Computed values

wurtzite aluminum nitride, Zr(Al)–V(Al) complex, charge 0, spin 1, about Cs symmetry, nucleus: N with 4 Al at 1.89 to 1.90 Å, 2.89 Å from the atom with the most spin, mean of 2 alike
functional: HSE06
¹⁴N principal hyperfine coupling constant (smallest in magnitude): 0.96 MHz
¹⁴N A-tensor eigenvalue of intermediate magnitude: 0.97 MHz
largest-magnitude principal value of the ¹⁴N hyperfine tensor: 4.30 MHz
core-polarization contribution to the ¹⁴N isotropic hyperfine coupling constant: -1.01 MHz

Si(100)-(2×1) with F-saturated dimers (1 F on each dimer Si), one impact of a neutral 5 eV F atom, impinging normally, impact parameters 1.31 Å (Si, 2.5 Å below the top) and 0.63 Å (Si, 3.9 Å below the top), slab 0 K, depth below the host's uppermost atom, negative if above
functional: r²SCAN molecular dynamics
remark: one trajectory, not a mean
PE gain (t = 1.2 fs): -0.24 eV
PE gain (t = 9.9 fs): -0.25 eV
PE gain (t = 18.5 fs): -0.25 eV
PE gain (t = 27 fs): -0.40 eV
PE gain (t = 35.4 fs): -1.04 eV
PE gain (t = 43.3 fs): -2.08 eV

zinc-blende indium phosphide in #216, Ru(In) center, minimum-energy configuration at every charge state
functional: r2SCAN
remark: the spin is unsure
ΔV_rel (q = -1, EF = EV): -15.7 Å^3
relaxation volume for q = -1, EF at the CBM: -29.4 Å^3
formation energy shift per percent of tensile biaxial (001) strain, q = -1, at EF = EV: 61 meV/%
rate of change of the formation energy with uniaxial-stress tensile strain along [110], q = -1, Fermi energy at the valence band edge, lowest value over orientations: 11 meV/%
max. dE_f/dε over orientations (uniaxial stress ∥ [110], tensile ε > 0, q = -1, EF = E_VBM): 49 meV/%

amorphous indium gallium zinc oxide with an atomic ratio of In:Ga:Zn = 2:3:1, O atom (bonded to 2 In and 2 Ga; 3.49 Å from the defect) at an O vacancy holding one H (charge -1; as H on metal; the missing O was bonded to 2 In, 1 Ga and 1 Zn; nearest metals In at 1.7 Å, Zn at 2.2 Å, Ga at 2.3 Å, In at 3.1 Å and Ga at 3.4 Å)
functional: LAK on r²SCAN geometries
remark: such values missed their lab check; a learned potential made the glass; it may ionize in a larger cell; metals trap two of the electrons, and in HSE06 such forms are almost never as stable as charge +1
C_Q (e²qQ/h) of ¹⁷O: 3.50 MHz

(113) twin-boundary diffusion of interstitial C in C54 TiSi2, a < b < c
functional: r2SCAN
remark: not checked against measurements
migration energy along [1-10]: 1.59 eV
Ea for in-plane migration perpendicular to [1-10]: 1.87 eV
lowest-direction migration energy relative to bulk: 0.62 eV
migration barrier in the easiest direction minus the bulk's, plus the segregation energy: -1.20 eV

Si3N4 (β phase) (10-10), bare prior to replacing 2 N with 3 O (3.0 per square nanometre), recoil ejection of Si from the surface, kick along the outward normal to Si, 1 Si-N and 3 Si-O bonds to the surface, 1.04 Å below the highest atom, 1.32 nm² cell at 0 K, one trajectory at 22.08 eV recoil
functional: r²SCAN molecular dynamics
E⊥(Si) at t = 4.48 fs: 18.75 eV
E⊥(Si) at t = 9.55 fs: 14.26 eV
E⊥(Si) at t = 14.19 fs: 12.62 eV
E⊥(Si) at t = 20.14 fs: 10.81 eV
E⊥(Si) at t = 26.73 fs: 7.99 eV
E⊥(Si) at t = 33.18 fs: 5.53 eV

periclase (magnesium oxide), Mn(Mg) center, charge +2, spin 3/2, about Oh symmetry, nucleus: Mn with 6 O at 1.93 Å, part of the defect and with the most spin
functional: r²SCAN on HSE06 geometries
remark: not checked against measurements
CQ(⁵⁵Mn): 0.00 MHz

chlorine-covered germanium (001) 2×1 surface, reaction P(SiH3)3(g) + Cl* → P(SiH3)2* + SiH3Cl(g) (exchange with a surface group; the two bonds swap partners) at a surface Ge atom, 2.56 nm² surface cell
functional: transition-state theory on HSE06-D3(BJ)//r²SCAN+rVV10
remark: not checked against measurements
lg(r/s⁻¹) per free surface site, gas → TS, 1 Torr, 300 °C: -2.1
lg(r/s⁻¹) per free surface site, gas → TS, 1 Torr, 400 °C: -2.0
lg(r/s⁻¹) per free surface site, gas → TS, 1 Torr, 500 °C: -1.9
common logarithm of the rate constant in s⁻¹ for the adsorbed reactant to cross the barrier at 300 °C: 6.4
common logarithm of the rate constant in s⁻¹ for the adsorbed reactant to cross the barrier at 400 °C: 7.0
common logarithm of the rate constant in s⁻¹ for the adsorbed reactant to cross the barrier at 500 °C: 7.5

the reaction CH3OH* → CH3* + OH* on Rh(111) precovered with 3.0 CH2CHCH2 per nm², 1.01 nm² cell
functional: rev-vdW-DF2
remark: this method missed its lab check on clean surfaces' barriers; a lower path, on which other bonds change too, may exist
transition-state energy relative to the adsorbed reactant: 1.95 eV
transition-state energy relative to the separately adsorbed products: 2.11 eV
transition-state energy referenced to the vapor-phase reactant: 1.47 eV

amorphous indium gallium zinc oxide with an atomic ratio of In:Ga:Zn = 1:4:1, O atom (bonded to 1 In and 2 Ga at 1.81 to 2.09 Å), defect-free quenched configuration #5
functional: r²SCAN with semicore states
remark: such values missed their lab check; a learned potential made the glass
C_Q (e²qQ/h) of ¹⁷O: 5.18 MHz

monoclinic HfO2 in P21/c, Zr on Hf's site next to interstitial Cu, charge +2, spin 1/2, about C1 symmetry, nucleus: Zr with 7 O at 2.04 to 2.26 Å, part of the defect, 3.8 Å from the atom with the most spin
functional: r²SCAN on HSE06 geometries
remark: hardly checked against measurements for such a metal; the isotropic part lacks core polarization; in a test radical the isotropic part was over 25% off the all-electron value
b(⁹¹Zr) (axial hf coupling, A∥ = a + 2b): -0.84 MHz

titanium diboride (TiB2) in #191, In(B) center
functional: r2SCAN
remark: not checked against measurements; may not be converged with the cell's size
dissolution energy of In with elemental bulk In and B as reference states: 8.73 eV

single Au atom adsorbed at the B step edge (triangular microfacet) of Re(0001)
functional: transition-state theory on RPBE with r²SCAN+rVV10's prefactor
remark: the same calculation in r2SCAN+rVV10 missed its lab check on barriers; only a scale, as the barrier is under 3 kT
k_hop,down per path (T = 400 °C): 5.5e+10 s⁻¹

bare anatase TiO2(101), Si atom (bonded to H and 3 C) of intact adsorbed SiHMe3, coverage 0.86 per nm²
functional: r²SCAN ΔSCF on r²SCAN+rVV10 geometries
remark: its lab check passed, but had no case like this
Si 2p3/2 BE (vs. E_vac of the adsorbate-free surface, one-point calibration to experiment): 105.84 eV

zinc-blende gallium arsenide in #216, As(Ga)–Sn(Ga) complex, charge 0, spin 1/2, about Cs symmetry, nucleus: Sn with 4 As at 2.57 to 2.61 Å, part of the defect, 4.87 Å from the atom with the most spin
functional: PBEsol on HSE06 geometries
remark: rough, as it's sensitive to the k-mesh; the isotropic part lacks core polarization
isotropic component of the tin-119 hyperfine tensor: 7.56 MHz
anisotropic ¹¹⁹Sn hyperfine coupling constant b (A∥ = a + 2b): -3.27 MHz

GaN(0001) surface precovered with 3/4 ML OH and 1/4 ML H2O atop Ga, with 1.9 HF per nm² then adsorbed, reaction HF(g) → HF(surface, split or whole), 1.05 nm² surface cell
functional: r²SCAN+rVV10
remark: not checked against measurements; a rebuilt layer, which a real surface needn't reach; the polar slab has an unscreened field; the starting surface has a lower form
cumulative average reaction energy up to this coverage, starting from zero: -1.65 eV
mean reaction energy between 1.0 nm⁻² and this coverage: -1.20 eV

Au at the bcc Mo Σ3(110) twist grain boundary, Γ = 1/0.84 atoms/nm²
functional: r2SCAN
remark: not checked against measurements
energy change on moving the solute from a substitutional site in bulk Mo to its most stable site on either fracture surface: -1.74 eV

GaP (F-43m) with Mg on 3.12% of the Ga sites (7.7×10²⁰ cm⁻³), periodic array of neutral dopants, at the undoped r2SCAN lattice, no spin-orbit coupling
functional: TASK on r²SCAN geometries
remark: the same calculation in HSE06 missed its lab check
hole optical mass from rigid-band filling of the pure host to the same carrier concentration: 0.436 mₑ
unscreened free-carrier plasma energy from rigid emptying of the undoped host's valence bands to the same hole concentration: 1.56 eV

amorphous In-Ga oxide (In:Ga = 3:1), In atom (bonded to 4 O at 2.03 to 2.09 Å), defect-free, quenched sample 8
functional: r²SCAN with semicore states
remark: such values missed their lab check, which had only other elements; a learned potential made the glass
¹¹⁵In quadrupole coupling C_Q (eQV_zz/h): 231 MHz

hydroxylated α-quartz SiO2(10-10) with 7.6 vicinal silanols nm⁻², etch step (*O)2SiF2 + Cl2(g) → (*O)SiClF2 + *OCl (Cl2 breaking the Si-O back bond; once the site has reacted with 1 HF), 1.31 nm² surface cell
functional: transition-state theory on HSE06-D3(BJ)//r²SCAN+rVV10 with a ωB97M-V cluster correction
remark: r2SCAN+rVV10 missed its lab check on barriers; a lower path may exist
common logarithm of the rate in s⁻¹ per empty site for crossing the barrier from the gas at 1 Torr and 25 °C: -56.2
common logarithm of the rate in s⁻¹ per empty site for crossing the barrier from the gas at 1 Torr and 250 °C: -31.2
common logarithm of the rate in s⁻¹ per empty site for crossing the barrier from the gas at 1 Torr and 600 °C: -17.7
log10 of the rate constant in s⁻¹ for passage from the adsorbed state through the TS at 25 °C: -51.1
log10 of the rate constant in s⁻¹ for passage from the adsorbed state through the TS at 250 °C: -24.1
log10 of the rate constant in s⁻¹ for passage from the adsorbed state through the TS at 600 °C: -9.7

gas-phase protolysis MoH2Cp2 + (CH3)3CNH2 → MoH((CH3)3CNH)Cp2 + H2
functional: PW6B95-D3(BJ)//ωB97X-D3(BJ)
remark: the same calculation in ωB97M-V missed its lab check on transition metals' reaction enthalpies
ΔrH(298 K): 63.6 kJ mol⁻¹

amorphous In-Ga-Zn oxide (In:Ga:Zn = 3:2:1), Ga atom (neighbours O at 1.84, 1.92, 2.00 and 2.02 Å; H at 1.75 Å; nearest metal In at 3.04 Å; 1.75 Å from the defect) at an O vacancy holding one H (charge +1; as H on metal; the missing O was bonded to 2 In and 1 Ga; nearest metals Ga at 1.8 Å, In at 2.2 Å, In at 2.3 Å, In at 3.6 Å and Ga at 3.7 Å)
functional: LAK ΔSCF on r²SCAN geometries
remark: not checked against measurements; a learned potential made the glass; without the cell's charged background, about 0.2 eV higher per unit of positive charge
Ga 2p core-level shift (CLS) from the mean Ga binding energy in the pristine film: -0.05 eV

amorphous Ga-Zn oxide (Ga:Zn = 2:1), Ga atom (bonded to 4 O; 3.76 Å from the defect) at an O vacancy holding one H (charge -1; as H on metal; the missing O was bonded to 2 Ga and 1 Zn; nearest metals Ga at 1.6 Å, Zn at 1.8 Å, Ga at 3.1 Å, Zn at 3.4 Å and Ga at 3.5 Å)
functional: HSE06 on r²SCAN geometries
remark: such values missed their lab check; a learned potential made the glass; metals trap two of the electrons
⁷¹Ga quadrupole coupling C_Q (eQV_zz/h): -8.0 MHz

polar orthorhombic (Pca21) Hf0.5Zr0.5O2 with Sn on 6.25% of the cation sites, biaxially strained (-2%) (111) film, single Hf15Zr15Sn2O64 SQS, coherent polarization reversal through the tetragonal structure
functional: HSE06 on r²SCAN+rVV10 geometries
theoretical Eg (at the transition state): 5.56 eV